When R-3m YOF(01-12) on Im-3m Fe(110) is calculated with r2SCAN+rVV10 (remark: this method missed its lab check), the film material's bulk static relative permittivity normal to the interface is 12.1 and the high-frequency relative permittivity ε∞ of the film's bulk crystal along the interface normal is 3.31.
When a HfO2 (010) [Pbca]/HfN (100) [Fm-3m] stack is calculated with r2SCAN+rVV10 (remark: this method missed its lab check), the film material's bulk static relative permittivity normal to the interface is 22.4 and the high-frequency relative permittivity ε∞ of the film's bulk crystal along the interface normal is 4.88.
When an AlN (10-10) [P6_3mc]/Mo (110) [Im-3m] stack is calculated with r2SCAN+rVV10 (remark: this method missed its lab check), the film material's bulk static relative permittivity normal to the interface is 7.74 and the high-frequency relative permittivity ε∞ of the film's bulk crystal along the interface normal is 4.19.
We ran r2SCAN+rVV10 on C2/m Al2O3(100) on Fm-3m VN(100) (remark: this method missed its lab check) and found that its film material's bulk static relative permittivity normal to the interface is 8.03 and its high-frequency relative permittivity ε∞ of the film's bulk crystal along the interface normal is 3.01.
We ran r2SCAN+rVV10 on R-3c AlF3(01-12) on Fm-3m TiC(100) (remark: this method missed its lab check) and found that its film material's bulk static relative permittivity normal to the interface is 4.84 and its high-frequency relative permittivity ε∞ of the film's bulk crystal along the interface normal is 1.98.
We ran r2SCAN+rVV10 on a LaOBr (001) [P4/nmm]/Au (100) [Fm-3m] stack (remark: this method missed its lab check) and found that its film material's bulk static relative permittivity normal to the interface is 11.1 and its high-frequency relative permittivity ε∞ of the film's bulk crystal along the interface normal is 4.27.
When a MgF2 (100) [P4_2/mnm]/Cu (110) [Fm-3m] stack is calculated with r2SCAN+rVV10 (remark: this method missed its lab check), the film material's bulk static relative permittivity normal to the interface is 5.29 and the high-frequency relative permittivity ε∞ of the film's bulk crystal along the interface normal is 1.96.
When Pbca HfO2(010) on I4/mmm WSi2(001) is calculated with r2SCAN+rVV10 (remark: this method missed its lab check), the film material's bulk static relative permittivity normal to the interface is 22.4 and the high-frequency relative permittivity ε∞ of the film's bulk crystal along the interface normal is 4.88.
We ran r2SCAN+rVV10 on a SrF2 (111) [Fm-3m]/Ir (111) [Fm-3m] stack (remark: this method missed its lab check) and found that its film material's bulk static relative permittivity normal to the interface is 6.49 and its high-frequency relative permittivity ε∞ of the film's bulk crystal along the interface normal is 2.18.
We ran r2SCAN+rVV10 on a BaF2 (110) [Fm-3m]/SrRuO3 (100) [Pnma] stack (remark: this method missed its lab check) and found that its film material's bulk static relative permittivity normal to the interface is 7.33 and its high-frequency relative permittivity ε∞ of the film's bulk crystal along the interface normal is 2.30.
When a HfO2 (001) [P4_2/nmc] (distorted by relaxation)/W (100) [Im-3m] stack is calculated with r2SCAN+rVV10 (remark: this method missed its lab check), the film material's bulk static relative permittivity normal to the interface is 16.9 and the high-frequency relative permittivity ε∞ of the film's bulk crystal along the interface normal is 4.48.
We ran r2SCAN+rVV10 on a LaOF (001) [P4/nmm]/WN (10-10) [P-6m2] stack (remark: this method missed its lab check) and found that its film material's bulk static relative permittivity normal to the interface is 10.7 and its high-frequency relative permittivity ε∞ of the film's bulk crystal along the interface normal is 3.15.